DFT results

PBE0-D3(BJ) on r2SCAN+rVV10 geometries run on ordinary-density a-SiO2 constructed with a bond-switching algorithm, reaction Si-O + H2 → Si-H + H-O of one molecule with one Si-O bond, single reaction site picked for a low TS: breaking bond 1.62 Å, first shell of attacked Si 4 O, first shell of leaving O 2 Si, angle at leaving atom 122° (remark: the glass is a bond-switching model) finished: calculated gap of the cell at Γ (before the molecule comes) = 8.31 eV, calculated gap of the cell at Γ (with the molecule beside it, before it reacts) = 8.36 eV